With harmonic transition-state theory on rev-vdW-DF2, we obtain for the dissociation of adsorbed MoO2Cl2 into adsorbed MoO2Cl and Cl on H-precovered Mo(110) (10.7 H atoms per nm²) (surface cell area 1.12 nm²) (remark: this method missed its lab check on clean surfaces' barriers; the layer rearranges into a higher form than its reference, and a lower one may exist; it may split as it lands; may be too fast, as any rise to the separated fragments isn't counted) a log10 k_fwd (s⁻¹) at 200 °C of 8.4, a log10 k_fwd (s⁻¹) at 300 °C of 9.2 and a log10 k_fwd (s⁻¹) at 400 °C of 9.7. Calculations on CO2 dissociation to CO + O on Rh(111) with 9.9 preadsorbed CO per nm² (surface cell area 1.01 nm²) with harmonic transition-state theory on r²SCAN+rVV10//rev-vdW-DF2 (remark: the same calculation in rev-vdW-DF2 missed its lab check on clean surfaces' barriers; the barrier may be too high, as the path starts above the reactants' lowest state; the slab's lower magnetic state isn't used) yield a log10 k_fwd (s⁻¹) at 200 °C of -2.6, a log10 k_fwd (s⁻¹) at 300 °C of -0.2, a log10 k_fwd (s⁻¹) at 400 °C of 1.5, a log10(k_rev/s⁻¹) at 300 °C, per site at unit coverages of 2.3 and a log10(s_r) at 300 °C, with s_r the reactive sticking coefficient without blocking by the layer of -11.3. Calculations on the dissociation of adsorbed COOH into adsorbed COH and O on Cu(111) with harmonic transition-state theory on optB88-vdW//rev-vdW-DF2 (remark: the same calculation in rev-vdW-DF2 missed its lab check on barriers; probably too high; only an estimate, as no saddle converged) yield a log10 k_fwd (s⁻¹) at 200 °C of -7.8, a log10 k_fwd (s⁻¹) at 300 °C of -4.0, a log10 k_fwd (s⁻¹) at 400 °C of -1.3 and a log10(k_rev/s⁻¹) at 300 °C, per site at unit coverages of 8.2. Calculations on the dissociation of adsorbed PH3 into adsorbed PH2 and H on Ir(111) with harmonic transition-state theory on optB88-vdW//rev-vdW-DF2 (remark: the same calculation in rev-vdW-DF2 missed its lab check on barriers; the saddle is mainly another motion than the bond's breaking) yield a log10 k_fwd (s⁻¹) at 200 °C of 8.6, a log10 k_fwd (s⁻¹) at 300 °C of 9.1, a log10 k_fwd (s⁻¹) at 400 °C of 9.5, a log10(k_rev/s⁻¹) at 300 °C, per site at unit coverages of 3.8 and a log10 of the fraction of gas-phase collisions with the surface that lead to reaction at 300 °C of 0.0.